When orthorhombic GdBO$_{3}$ (space group Pnma) is calculated with a learned potential, harmonic, on a structure that the potential relaxed and DFT didn't, the lowest optical phonon at Γ (negative if imaginary) by a learned potential is 69 cm⁻¹, the highest phonon at Γ without the LO shift by a learned potential is 1425 cm⁻¹, the lowest phonon among the waves that double the cell (negative if imaginary) by a learned potential is 61 cm⁻¹, the most imaginary phonon (negative, or 0 if there is none) by a learned potential is 0 cm⁻¹, the top of the phonon spectrum by a learned potential is 1435 cm⁻¹ and the mean phonon frequency by a learned potential is 505 cm⁻¹.
We ran a learned potential, harmonic, on a structure that the potential relaxed and DFT didn't on trigonal Sr$_{6}$Mg$_{3}$Cd$_{12}$As$_{14}$ (space group P-3) (element: Mg) and found that its lowest optical phonon at Γ (negative if imaginary) by a learned potential is 54 cm⁻¹, its highest phonon at Γ without the LO shift by a learned potential is 265 cm⁻¹, its lowest phonon among the waves that double the cell (negative if imaginary) by a learned potential is 35 cm⁻¹, its most imaginary phonon (negative, or 0 if there is none) by a learned potential is 0 cm⁻¹, its top of the phonon spectrum by a learned potential is 269 cm⁻¹ and its mean phonon frequency by a learned potential is 130 cm⁻¹.
We ran a learned potential, harmonic, on a structure that the potential relaxed and DFT didn't on trigonal Ca$_{10}$LaPd$_{10}$F$_{63}$ (space group P3) and found that its lowest optical phonon at Γ (negative if imaginary) by a learned potential is 19 cm⁻¹, its highest phonon at Γ without the LO shift by a learned potential is 690 cm⁻¹, its most imaginary phonon (negative, or 0 if there is none) by a learned potential is 0 cm⁻¹, its top of the phonon spectrum by a learned potential is 695 cm⁻¹, its mean phonon frequency by a learned potential is 303 cm⁻¹ and its ratio of the lowest phonon gap's upper edge to its lower (1 if there is no gap) by a learned potential is 1.21.
When orthorhombic Tl$_{2}$CoTeO$_{7}$ (space group Imma) is calculated with a learned potential, harmonic, on a structure that the potential relaxed and DFT didn't, the lowest optical phonon at Γ (negative if imaginary) by a learned potential is 38 cm⁻¹, the highest phonon at Γ without the LO shift by a learned potential is 917 cm⁻¹, the lowest phonon among the waves that double the cell (negative if imaginary) by a learned potential is -43 cm⁻¹, the most imaginary phonon (negative, or 0 if there is none) by a learned potential is -43 cm⁻¹ and the top of the phonon spectrum by a learned potential is 924 cm⁻¹.
We ran a learned potential, harmonic, on a structure that the potential relaxed and DFT didn't on rhombohedral Ba$_{7}$GdAlZrTi$_{6}$O$_{24}$ (space group R3m) (element: Gd) and found that its lowest optical phonon at Γ (negative if imaginary) by a learned potential is 49 cm⁻¹, its highest phonon at Γ without the LO shift by a learned potential is 837 cm⁻¹, its lowest phonon among the waves that double the cell (negative if imaginary) by a learned potential is 40 cm⁻¹, its most imaginary phonon (negative, or 0 if there is none) by a learned potential is 0 cm⁻¹, its top of the phonon spectrum by a learned potential is 838 cm⁻¹ and its mean phonon frequency by a learned potential is 328 cm⁻¹.
When tetragonal La$_{3}$SiTe$_{2}$ (space group I4/mmm) is calculated with a learned potential, harmonic, on a structure that the potential relaxed and DFT didn't, the lowest optical phonon at Γ (negative if imaginary) by a learned potential is 42 cm⁻¹, the highest phonon at Γ without the LO shift by a learned potential is 279 cm⁻¹, the lowest phonon among the waves that double the cell (negative if imaginary) by a learned potential is 26 cm⁻¹, the most imaginary phonon (negative, or 0 if there is none) by a learned potential is 0 cm⁻¹, the top of the phonon spectrum by a learned potential is 279 cm⁻¹ and the mean phonon frequency by a learned potential is 125 cm⁻¹.
When orthorhombic Lu$_{7}$Pd$_{6}$ (space group Pmm2) is calculated with a learned potential, harmonic, on a structure that the potential relaxed and DFT didn't, the lowest optical phonon at Γ (negative if imaginary) by a learned potential is 4 cm⁻¹, the highest phonon at Γ without the LO shift by a learned potential is 143 cm⁻¹, the lowest phonon among the waves that double the cell (negative if imaginary) by a learned potential is -5 cm⁻¹ and the top of the phonon spectrum by a learned potential is 143 cm⁻¹.
When orthorhombic Y$_{3}$AuO$_{6}$ (space group Cmmm) is calculated with a learned potential, harmonic, on a structure that the potential relaxed and DFT didn't, the lowest optical phonon at Γ (negative if imaginary) by a learned potential is 26 cm⁻¹, the highest phonon at Γ without the LO shift by a learned potential is 720 cm⁻¹, the lowest phonon among the waves that double the cell (negative if imaginary) by a learned potential is -31 cm⁻¹, the most imaginary phonon (negative, or 0 if there is none) by a learned potential is -31 cm⁻¹ and the top of the phonon spectrum by a learned potential is 733 cm⁻¹.
When tetragonal Ba$_{4}$CaGe$_{2}$Bi (space group I4/mcm) is calculated with a learned potential, harmonic, on a structure that the potential relaxed and DFT didn't, the lowest optical phonon at Γ (negative if imaginary) by a learned potential is 40 cm⁻¹, the highest phonon at Γ without the LO shift by a learned potential is 164 cm⁻¹, the lowest phonon among the waves that double the cell (negative if imaginary) by a learned potential is -26 cm⁻¹, the most imaginary phonon (negative, or 0 if there is none) by a learned potential is -26 cm⁻¹ and the top of the phonon spectrum by a learned potential is 167 cm⁻¹.
We ran a learned potential, harmonic, on a structure that the potential relaxed and DFT didn't on rhombohedral Co$_{21}$Cu$_{6}$Al$_{25}$Ge$_{2}$ (space group R-3m) and found that its lowest optical phonon at Γ (negative if imaginary) by a learned potential is 93 cm⁻¹, its highest phonon at Γ without the LO shift by a learned potential is 365 cm⁻¹, its lowest phonon among the waves that double the cell (negative if imaginary) by a learned potential is 43 cm⁻¹, its most imaginary phonon (negative, or 0 if there is none) by a learned potential is 0 cm⁻¹, its top of the phonon spectrum by a learned potential is 375 cm⁻¹ and its mean phonon frequency by a learned potential is 244 cm⁻¹.
When monoclinic Ge$_{5}$TeSe$_{4}$ (space group C2/m) is calculated with a learned potential, harmonic, on a structure that the potential relaxed and DFT didn't, the lowest optical phonon at Γ (negative if imaginary) by a learned potential is -104 cm⁻¹, the highest phonon at Γ without the LO shift by a learned potential is 167 cm⁻¹, the lowest phonon among the waves that double the cell (negative if imaginary) by a learned potential is -53 cm⁻¹, the most imaginary phonon (negative, or 0 if there is none) by a learned potential is -104 cm⁻¹ and the top of the phonon spectrum by a learned potential is 198 cm⁻¹.
When LaBO3 (space group Pnma) is calculated with a learned potential, harmonic, on a structure that the potential relaxed and DFT didn't, the lowest optical phonon at Γ (negative if imaginary) by a learned potential is 109 cm⁻¹, the highest phonon at Γ without the LO shift by a learned potential is 1398 cm⁻¹, the lowest phonon among the waves that double the cell (negative if imaginary) by a learned potential is 69 cm⁻¹, the most imaginary phonon (negative, or 0 if there is none) by a learned potential is 0 cm⁻¹, the top of the phonon spectrum by a learned potential is 1405 cm⁻¹ and the mean phonon frequency by a learned potential is 497 cm⁻¹.